Computed values

crystal & system & method & remark & shortest H-bond distance r(H···O), adsorbate S-H donor [Å] & largest Δr(S–H) upon adsorption [Å] \\
\hline
H$_{2}$S on amorphous SiO$_{2}$ with 4.1 OH/nm² & coverage 0.69 per nm², intact & r²SCAN+rVV10 & one small patch, and a learned potential made the glass; the surface is metastable, as it has a lower form & 2.14 & 0.008 \\